Calculated properties

| crystal | space group | theory | calculated smallest direct gap [eV] |
|---|---|---|---|
| Cd3SSe5Zn3 | P3m1 | HSE06 | 1.699 |